Computed values

- interstitial hydrogen near the interface between amorphous HfO2 and the underlying amorphous SiO2, 0.5 Å into the amorphous SiO2 from interface 2, bonded to 1 O at charge +1, bonded to 1 Si at charge -1: TASK (remark: one site in one model; shallow levels aren't counted) stable charge state q at EF = EV (amorphous HfO2) 1 e, thermodynamically stable charge state for EF at the a-HfO2 CBM -1 e